Computed values

compound	space group	system	expt.	theory	remark	result
Hf₃TiIr₄	Imm2	-	-	SCAN	-	theoretical band gap 0.0 eV
W₂AuPd₃	Pmm2	-	-	PET-MAD-S 1.6 (machine-learned potential)	without LO-TO splitting	highest zone-center phonon frequency 216 cm-1
ZrTiAg	I4mm	uniaxial [100] strain of +2%	-	LDA	-	density of states within about 0.2 eV of the Fermi level 0.704 states/eV per atom; mean Fermi velocity 3.189 10⁵ m/s
SnGe	P3̄m1	2 GPa	-	PBEsol	-	lowest optical phonon at the zone centre (negative if imaginary) 27.45 cm⁻¹
IrAgCu₃	Cm	under biaxial strain of +3.6% in the (001) plane	-	r2SCAN	-	density of states within about 0.2 eV of the Fermi level 0.575 states/eV per atom; energy relative to the unstrained cell 34.22 meV/atom; mean in-plane stress, positive in tension 10.28 GPa
Ti₂Tl	I4/mmm	-	-	HISS	without LO-TO splitting	highest zone-center phonon frequency 281 cm-1
HfSnSi₂CGe₃	Cm	-	-	HSE06	-	volume 20 Å³/atom
TaSi	I4₁/amd	-	-	optB88-vdW	-	density of states within about 0.2 eV of the Fermi level 0.674 states/eV per atom; mean Fermi velocity 4.865 10⁵ m/s
Ag₄RhCu	I422	-	-	r2SCAN	-	theoretical band gap 0.0 eV
Sr2HfSnO6	C2/m	-	-	AM05	-	formation energy -2.9 eV/atom
Hf₂TiN	P6₃/mmc	-	-	HSE06	-	lowest optical phonon at the zone centre (negative if imaginary) 45.61 cm⁻¹
antiferrodistortive SrTiO₃	-	applied [110]–[001] shear of +2.4%	-	rigid-ion Morse (force field)	doubtful	energy relative to the unstrained cell 2.737 meV/atom; shear stress 3.026 GPa
ZrV₄Mo	F4̄3m	-	-	r2SCAN	-	volume 15 Å³/atom
Mg₂Zn₂Se₃Te	C2	lattice parameters set to Cd₂Zn₂Se₃Te values	-	HSE06	-	theoretical band gap 2.6 eV
ZrRu₄Si₃	P4/mmm	-	-	TM	-	density of states within about 0.2 eV of the Fermi level 0.192 states/eV per atom
BaCaF2	R-3m	-	-	PBEsol	-	elastic constant C44 19.60 GPa; Poisson's ratio (Hill average) 0.310; longitudinal speed of sound in a polycrystal 4.301 km/s; transverse speed of sound in a polycrystal 2.256 km/s; elastic Debye temperature 255.1 K
Al3AsSb2	I-4m2	-	-	PBEsol+D3(BJ)	-	volume 26 Å³/atom
Cu₂Al	P3̄m1	-	-	LDA	-	density of states within about 0.2 eV of the Fermi level 0.221 states/eV per atom
ZnTiO₃	Cmc2₁	-	ZnTiO3 (R-3): formation enthalpy -309.1 kcal/mol (298 K)	r2SCAN	-	formation energy -2.6 eV/atom
Ca₂LaRuO₆	P1̄	lattice parameters set to Ba₂LaRuO₆ values	-	PBEsol	doubtful: the cells may differ in a second way, such as a distortion that only some of them made, so their differences needn't come from the stated change	lowest optical phonon at the zone centre (negative if imaginary) 110.6 cm⁻¹
Sn₃Si₇	I4̄m2	-	-	vdW-DF3-opt2	doubtful: the average over energy may be far from the value at the Fermi level itself, and can even change the other way	density of states within about 0.2 eV of the Fermi level 0.142 states/eV per atom
MgTaN₂	I4₁/amd	-	-	MACE-MPA-0 (machine-learned potential)	-	formation energy -1.2 eV/atom
Pb6S2Te3Se	Amm2	-	-	TPSS	-	mean electron effective mass 0.54 m_e
Mg₂Si	Fm3̄m	-	formation enthalpy -63.59 kJ/mol (cubic)	RPA@r2SCAN	-	formation energy -0.2 eV/atom